SrPbZrVO6 [F-43m, no. 216]; HSE06; magnetic moment 0.10 μ_B/atom